First-principles data

With PBEsol on HSE06 geometries, we obtain for Al on Si's site next to interstitial H in α-quartz SiO2 in P3221 (charge +1, spin 1/2, about C1 symmetry) (remark: HSE06, which gave the structure, may spread the hole too far) a combined contribution of all aluminum atoms to the net spin magnetisation of -0.01 electrons, a combined contribution of all hydrogen atoms to the net spin magnetisation of 0.00 electrons, a combined contribution of all oxygen atoms to the net spin magnetisation of 1.02 electrons and a combined contribution of all silicon atoms to the net spin magnetisation of -0.01 electrons.

With rev-vdW-DF2, we obtain for the CH2CHCHO* + O* → CH2CHCO* + OH* step on the (111) surface of Rh a TS C···H distance (bond cleavage) of 1.43 Å, a r(H···O) of the newly forming bond in the transition structure of 1.21 Å, an absolute value of the transition-state imaginary frequency, frozen slab of 1476 1/cm, a q_ads(TS), net Bader charge of -0.95 e and a ΔZPE‡ (forward) of -0.18 eV.

With DFT-PBEsol, we obtain for the hydrogen–silicon complex (H_i–Si_Ge) in diamond-cubic Ge (at the measured lattice, charge +1, C3v symmetry, local vibrational mode: the 2nd highest of 4, 2-fold degenerate) a vibrational wavenumber in the harmonic approximation using a cell with 64 sites and a single k point of 399 1/cm.

With DFT-HSE06, we obtain for the hydrogen–hydrogen complex (H_i–H_i) in ferroelectric orthorhombic HfO2 (lowest-energy configuration for each charge state) (remark: not checked against measurements) a relaxation volume of the defect with charge 0 of 5.3 Å³, a slope of the defect formation energy versus biaxial strain in the (001) plane (tensile positive) for charge state 0 of -123 meV/% and a formation energy change per unit tensile strain under [100] uniaxial stress, defect charge 0 of -34 meV/%.

With HISS, we obtain for a cobalt atom occupying a zirconium lattice site in monoclinic ZrO2 in P21/c, monoclinic (total spin moment of 5 μB in the 0 charge state and 4 μB in the -1 charge state) (remark: such values missed their lab check) a relaxation energy in charge state 0, from the equilibrium geometry of charge state -1 of 1.43 eV, a SHR in charge state 0, from the geometry of charge state -1 of 38, an effective phonon frequency ħΩ for charge state 0 in the 0/-1 configuration coordinate diagram of 33 meV, a relaxation energy in charge state -1, from the equilibrium geometry of charge state 0 of 1.47 eV, a SHR in charge state -1, from the geometry of charge state 0 of 38 and an effective phonon frequency ħΩ for charge state -1 in the 0/-1 configuration coordinate diagram of 34 meV.

Calculations on the gas-phase reaction [Ge(OMe)2]2 → 2 Ge(OMe)2 with a collision-limit estimate on ωB97M-V//PBE0-D3(BJ) (remark: not checked against measurements) yield an upper-limit estimate of log10(k∞ / s⁻¹) at T = 200 °C of 7.6, an upper-limit estimate of log10(k∞ / s⁻¹) at T = 300 °C of 9.7 and an upper-limit estimate of log10(k∞ / s⁻¹) at T = 400 °C of 11.2.

Calculations on the vacancy–fluorine complex (Vac_Ga–F_N) in wurtzite GaN in P63mc, hexagonal (charge state 0, C1 symmetry, close to Cs) with DFT-r2SCAN yield a ⟨d(F–Ga)⟩ over 3 Ga neighbors of the defect F of 2.079 Å and a net integrated spin magnetization of 1 Bohr magnetons.

With r2SCAN+rVV10, we obtain for one scandium atom on an unsupported 1T-phase ZrS2 monolayer with one sulfur vacancy on the upper side (at the preferred binding site) an out-of-plane position relative to the sheet centre plane of 2.58 Å, a QB(Sc) of 1.57 e, a μ_Sc (Hirshfeld) of 0.13 Bohr magnetons, a total spin moment of the cell of 1 Bohr magnetons, a closest Sc–S distance of 2.39 Å and a closest Sc–Zr distance of 3.15 Å.

Calculations on NHCHCHN adsorbed on NiAl(110) exposing both Al and Ni atoms with optB88-vdW//rev-vdW-DF2 (remark: the same calculation in rev-vdW-DF2 missed its lab check) yield a ΔE_form with NH3, CH4 and H2 gases as the energy reference of 2.34 eV.

Calculations on an O atom (bonded to 2 In and 1 Zn; 2.75 Å from the defect) at an O vacancy (charge +2; the missing O was bonded to 1 Ga and 2 Zn; nearest metals Zn at 2.0 Å, Ga at 2.1 Å, Zn at 2.3 Å, In at 3.5 Å and Ga at 3.6 Å) in non-crystalline In–Ga–Zn oxide with [In]:[Ga]:[Zn] = 4:2:3 with LAK on r2SCAN geometries (remark: such values missed their lab check; a learned potential made the glass) yield a ¹⁷O quadrupole coupling C_Q (eQV_zz/h) of 3.73 MHz.

Calculations on the decomposition of chemisorbed or physisorbed SiHCl3 to surface-bound SiHCl2 and Cl on Co/Si-terminated CoSi2(110) with harmonic transition-state theory on RPBE//rev-vdW-DF2 (remark: it probably has a faster way to split) yield a log10 of the reverse rate coefficient in s⁻¹ per surface site at 300 °C, for unit coverages of the reacting species of 1.6 and a log10 of the reactive uptake coefficient per gas-surface collision at T = 300 °C of -12.2.

With r2SCAN+rVV10, we obtain for polar orthorhombic (Pca21) ZrO2 with Sc on 6.25% of the cation sites and F on 3.12% of the anion sites (stress-free, one quasi-random Zr30Sc2O62F2 cell, uniform polarization reversal with oxygen crossing the cation planes, through Pbcm) (remark: not checked against measurements) a polarisation switching barrier of 123.4 meV per formula unit, an energy offset of the reversed-polarization state from the starting state, without dopant migration of 0.0 meV per formula unit and a Ps = ΔP/2 along the c axis of 64.7 μC/cm2.